Calculated properties

Task: estimate the r²SCAN on HSE06 geometries result for Mn on Y's site in cubic Y2O3 [Ia-3] (charge +1, spin 3/2, on the Y site with 6 O at a mean 2.28 Å, about S6 symmetry).
Answer: net spin on all the Mn atoms 3.02 electrons, net spin on all the O atoms -0.04 electrons and net spin on all the Y atoms 0.02 electrons